DFT results

Crystal & Symmetry & System & Method & Result \\
\hline
AgCuCdSiTe4 & I-4 & +1.6% biaxial strain in the (001) plane, other dimensions held & DFT (LDA) & calculated lowest direct bandgap 0.162 eV \\
Al2F8Hf & C2/m & biaxially strained by -2% in the (010) plane & TM & calculated lowest direct bandgap 2.875 eV \\
C6H3I2NO3 & P-1 & - & rSCAN & calculated lowest direct bandgap 2.028 eV \\
In2AlGa5P6As2 & Pm & on the lattice of In2AlGa5P6Sb2 & PBEsol0 & calculated lowest direct bandgap 1.890 eV \\
CdMgO7Zn5 & R3m & external pressure of 10 GPa & hybrid DFT (HSE06) & calculated lowest direct bandgap 2.009 eV \\
Rb4ZrTiSb4 & I222 & - & hybrid DFT (HSE06) & calculated lowest direct bandgap 0.726 eV; Voigt–Reuss–Hill shear modulus 6.64 GPa; isotropic Young's modulus in the Voigt–Reuss–Hill (VRH) scheme 17.56 GPa; Voigt-Reuss-Hill Poisson ratio ν_VRH 0.323; speed of sound (longitudinal, polycrystalline) 2.591 km s⁻¹; aggregate shear-wave velocity V_S 1.325 km s⁻¹ \\
PtN2 & Pa-3 & -0.5% biaxial strain in the (111) plane & DFT (r2SCAN) & calculated lowest direct bandgap 1.931 eV \\
Al8AsSb7 & Fmm2 & - & DFT-PBEsol & calculated lowest direct bandgap 1.039 eV \\
Mo3S2Se4 & Cm & - & r2SCAN+D3(BJ) & calculated lowest direct bandgap 1.522 eV \\
SrCaS2O8 & R-3 & - & PBEsol+D3(BJ) & calculated lowest direct bandgap 6.169 eV \\
Nb12O33W & C2 & biaxially strained by +1% in the (100) plane & r2SCAN+SOC & calculated lowest direct bandgap 2.662 eV \\
thoreaulite (O6SnTa2) & - & - & WC & calculated lowest direct bandgap 2.238 eV \\